First-principles data

Within PBEsol+D3(BJ), Cd₂SSe in P3m1 is found to have a computed direct band gap of 0.514 eV. YSc2InN4 in I-4m2 (-3% uniaxial strain along [110]) was studied in DFT-PBEsol, where its computed direct band gap equals 0.516 eV.